When manganese impurity atoms dissolved in HfC (hafnium carbide) (Fm-3m, no. 225) (chemical potentials bounded by the elemental phases or spontaneous vacancy formation, competing compounds not considered) is calculated with DFT-r2SCAN (remark: this method missed its lab check; this route is in doubt), the activation energy for Hf-vacancy-mediated diffusion at equilibrium under Hf-rich conditions, referenced to the most stable site is 12.35 eV and the C-rich equilibrium activation enthalpy of diffusion via V_Hf, with its most stable site as the zero of energy is 10.91 eV.
When beryllium impurity atoms dissolved in HfN (hafnium nitride) (Fm-3m, no. 225) (chemical potentials bounded by the elemental phases or spontaneous vacancy formation, competing compounds not considered) is calculated with optB86b-vdW on r2SCAN geometries (remark: the same calculation in r2SCAN missed its lab check), the activation energy for Hf-vacancy-mediated diffusion at equilibrium under Hf-rich conditions, referenced to the most stable site is 5.86 eV, the Hf-rich equilibrium activation enthalpy of diffusion via V_N, with its most stable site as the zero of energy is 3.73 eV, the N-rich equilibrium activation enthalpy of diffusion via V_Hf, with its most stable site as the zero of energy is 3.18 eV and the activation energy for N-vacancy-mediated diffusion at equilibrium under N-rich conditions, referenced to the most stable site is 7.69 eV.